Simulation summary

r2SCAN shifted to the HSE06 gap predicts that orthorhombic YBiSiO₅ [Pbca, #61] has a refractive index for 589 nm light polarised parallel to the a-axis of 2.02, a refractive index n along [010] at λ = 589 nm of 2.01 and a refractive index n in the crystallographic c direction at λ = 589 nm of 2.01. r2SCAN+U shifted to the HSE06 gap gives triclinic Li₂InVF₆ [P1, #1] a real part of the refractive index at 589 nm with the electric field 44° off the b axis of 1.60, a real part of the refractive index at 589 nm with the electric field 54° off the b axis of 1.63 and a refractive index at 589 nm at 24° to the c axis of 1.64. r2SCAN+rVV10 shifted to the HSE06 gap predicts that monoclinic C₂H₁₄N₂O₁₆P₄Sc₂ [P2/c, #13] has a principal refractive index at 589 nm (52° from a) of 1.62, a refractive index n along [010] at λ = 589 nm of 1.62 and a refractive index at 589 nm at 23° to the c axis of 1.66. r2SCAN shifted to the HSE06 gap predicts that delafossite-type CuTaN₂ has an ordinary refractive index at 589 nm of 4.41 and a refractive index n in the crystallographic c direction at λ = 589 nm of 3.77.